Calculated properties

At the MACE-MPA-0+D3(BJ) (machine-learned potential) level, ordered Hg$_{0.5}$Zn$_{0.5}$Se$_{0.5}$Te$_{0.5}$ (R3m, no. 160) shows a frequency of the lowest Γ-point optical mode (negative values denote imaginary frequencies) of 25.98 1/cm.
At the PET-OMAD-S (machine-learned potential) level, Ga$_7$P$_2$As$_5$ (R3m, no. 160) shows an elastic stiffness coefficient c$_{44}$ of 33.23 GPa, a VRH Poisson's ratio of 0.260, a Vickers hardness predicted by an empirical model of 5.810 GPa, a polycrystalline longitudinal elastic wave velocity v$_l$ of 4.871 km/s, a v$_t$ (polycrystal) of 2.774 km/s and a Debye temperature from elastic wave velocities of 327.9 K.
According to HSE06@PBE, GaB2N2P (P3m1) (at 4 GPa) has a calculated energy gap of 1.54 eV.
At the PBE level, CSi$_3$ (R3m, no. 160) (biaxial ε$_∥$ = +1.2%, (0001) plane) shows a D(E) averaged from about 0.2 eV below to about 0.2 eV above E$_F$ of 0.175 states/eV per atom, a Fermi velocity averaged over the Fermi surface of 5.865 10⁵ m/s and a mean biaxial stress (tension positive) of 1.737 GPa.
At the PBEsol level, BeCd$_2$Se$_2$Te (P3m1, no. 156) shows a cell volume per atom of 26.0 A^3/atom.
According to PBEsol, ordered Cd$_{0.5}$Zn$_{0.5}$S$_{0.25}$Se$_{0.75}$ (Pm, no. 6) has a conduction-band effective mass of 0.09 m_0.
At the PBE level, a nanosheet of SnNBr shows a frequency of the lowest Γ-point optical mode (negative values denote imaginary frequencies) of 51.46 1/cm.
At the PBE level, rutile-type WO$_2$ shows a D(E) averaged from about 0.2 eV below to about 0.2 eV above E$_F$ of 0.268 states/eV per atom.
According to GFN1-xTB (tight binding), Si$_5$CGe$_4$ (R3m, no. 160) has a D(E) averaged from about 0.2 eV below to about 0.2 eV above E$_F$ of 0.054 states/eV per atom.
At the PBE level, a sheet of SnGeSe2 shows a formation enthalpy of -0.28 eV per atom.
According to PBEsol, SrMgSe$_2$ (R$\bar{3}$m, no. 166) (biaxial ε$_∥$ = +1.5%, (0001) plane) has a strain energy E$_s$ of 3.207 meV atom⁻¹ and a mean biaxial stress (tension positive) of 1.399 GPa.
At the RPBE level, ordered Rb$_{0.6}$Na$_{0.4}$Br (I4/mmm, no. 139) (biaxial ε$_∥$ = +3%, (001) plane) shows a cell volume per atom of 42.8 A^3/atom.